Calculated properties

We ran PET-MAD, on structures that it relaxed and DFT didn't on Hf$_{3}$Pd$_{2}$In$_{3}$(10-10) (P-62m) (remark: on (10−10), C next to Hf and In, O to Hf) and found that its barrier to splitting adsorbed CO by a learned potential, which relaxed the structures is 1.61 eV and its transition-state energy for splitting CO by a learned potential, which relaxed the structures is -1.18 eV.